Compound  Space group  Functional  Mean atomic volume [Å³/atom]
TaNiCo2Cu2  Imm2, #44  TM  11.9
Ba3In4O9  R-3, #148  MACE-MPA-0+D3(BJ) (machine-learned potential)  15.8
LaAuZn2Al  Imm2, #44  PET-OMat-S (machine-learned potential)  20.6
Sr3Al2Se6  I4/mmm  PBEsol  26.3